Calculated properties

r²SCAN on HSE06 geometries gives Fe substituting for B (Fe(B)) in zinc blende BN (charge 0, spin 5/2, about Td symmetry, nucleus: B with 4 N at 1.53 to 1.58 Å, 2.61 Å from the atom with the most spin, mean of 12 alike) (remark: in a test radical the isotropic part was over 25% off the all-electron value) a ¹¹B Fermi contact term A_iso of 1.65 MHz and a dipolar hyperfine coupling T of ¹¹B (A∥ = a_iso + 2T) of 1.26 MHz.
hybrid DFT (HSE06) gives the Li–B complex (Li(i)–B(Si)) in alpha-quartz SiO2 (P3221, No. 154) (charge +1, spin 1/2, about C1 symmetry, nucleus: B with 3 O at 1.35 to 1.41 Å, part of the defect, 2.49 Å from the atom with the most spin) (remark: in a test radical the isotropic part was over 25% off the all-electron value) a ¹¹B Fermi contact term A_iso of -0.34 MHz and a dipolar hyperfine coupling T of ¹¹B (A∥ = a_iso + 2T) of 1.25 MHz.
r²SCAN on HSE06 geometries gives the Mg–B complex (Mg(Si)–B(Si)) in 4H-SiC (4H polytype, charge -1, spin 1, on the quasi-cubic site of Si and the quasi-cubic site of Si, about C1 symmetry, nucleus: B with 4 C at 1.67 to 1.78 Å, part of the defect, 1.67 Å from the atom with the most spin) (remark: the ground state is unsure; in a test radical the isotropic part was over 25% off the all-electron value) a ¹¹B Fermi contact term A_iso of -11.8 MHz and a dipolar hyperfine coupling T of ¹¹B (A∥ = a_iso + 2T) of 0.89 MHz.